DFT results

compound & theory & remark & result \\
\hline
4H-SiC(0001)/Pt$_2$Ga$_3$ interface & r2SCAN with HSE06 band edges & this method failed its lab check & barrier height Φ$_{Bn}$ 1.69 eV; barrier height Φ$_{Bp}$ 1.45 eV \\
1L-MoTe$_2$ in contact with In(001) & r2SCAN+rVV10 & - & unrelaxed W$_{sep}$ 0.424 J/m2; height of the monolayer above the substrate surface 3.374 Å; contact work function 4.030 eV; vacuum level shift on adding the 2D layer 0.142 eV \\